DFT results

1. BaFeTeO6 in No. 149, (11-20) surface plane, film thickness 10.2 Å: DFT-HSE06 valence band maximum below the vacuum level 7.7 eV